{"formula": "Ca3AlO", "sg": "Pm-3m", "case": "+1% uniaxial strain along [110]", "xc": "GGA-PBEsol", "computed band gap E_g [eV]": 0.00}
{"formula": "cubic diamond (C)", "case": "[001]–[110] shear strain: +3.38%", "xc": "r2SCAN meta-GGA", "elastic strain energy [meV atom⁻¹]": 11.80, "σ_shear [GPa]": 19.82}